Calculated properties

formula  symmetry  case  functional  remark  result  experimental value
GaAlO₃  R32, rhombohedral  at 5 GPa  DFT-PBE  -  volume 9.2 Å³/atom  -
Ni3GeSi2  P21/m  -  PET-OMat-S (machine-learned potential)  -  lowest optical phonon at the zone centre (negative if imaginary) 106.6 cm⁻¹  -
CsPbBr₂Cl  P4/mmm, tetragonal  +1.6% biaxial strain in the (100) plane, other dimensions held  DFT-PBEsol  -  hole mass (harmonic mean over directions) 0.165 m_e; energy relative to the unstrained cell 3.383 meV/atom; mean in-plane stress, positive in tension 0.893 GPa  -
LiCu₂P₂  I4/mmm, tetragonal  +1.2% uniaxial strain along [001]  DFT-PBE  -  density of states within about 0.2 eV of the Fermi level 0.197 states/eV per atom; energy relative to the unstrained cell 1.061 meV/atom  -
LuSbN₂F₂  P-4m2, tetragonal  -  PBE0@PBE  -  calculated smallest direct gap 2.268 eV  -
GeSi₃C₃Sn  P3m1, trigonal  -  optB86b-vdW  -  density of states within about 0.2 eV of the Fermi level 0.217 states/eV per atom  -
NaAs  F-43m, cubic  -  LAK  -  calculated band gap 0.00 eV  -
NbMo₃S₈  Pmm2, orthorhombic  +3% uniaxial strain along [001]  PBE+D3(BJ)  -  volume 17.9 Å³/atom  -
cubic RbCdF3  Pm-3m  +0.75% shear strain between [001] and [110]  DFT-PBEsol  -  mean electron mass 0.42 m_e  -
Li₂NbBiO₆  R3, rhombohedral  +4.5% biaxial strain in the (0001) plane, other dimensions held  DFT-PBEsol  -  calculated smallest direct gap 1.344 eV  -
Li₂PbNP  P4/mmm, tetragonal  on the lattice of Li2PbNAs  RPBE  -  elastic constant C33 97.85 GPa; elastic constant C44 18.20 GPa  -
SnSiO₄  Cmmm, orthorhombic  -  PET-MAD-S 1.6 (machine-learned potential)  -  volume 9.9 Å³/atom  -
TaN  P6₃mc, hexagonal  -  hybrid DFT (HSE06)  -  calculated band gap 0.00 eV  TaN (ε, hexagonal, P-62m): band gap = 0 eV (a metal, no gap)
L10 PtPd  P4/mmm, tetragonal  -  DFT (r2SCAN)  -  density of states within about 0.2 eV of the Fermi level 1.749 states/eV per atom; mean Fermi velocity 3.404 10⁵ m/s  -
CoNiO₂  R-3m, rhombohedral  -0.75% uniaxial strain along [0001]  rigid-ion Morse (force field)  -  volume 9.3 Å³/atom  -
Pb₂SiSe₄  P2₁/c, monoclinic  +1.5% biaxial strain in the (001) plane, other dimensions held  DFT (r2SCAN)  doubtful: the result may have an error that comes from the set-up or the analysis  mean electron mass 0.46 m_e  -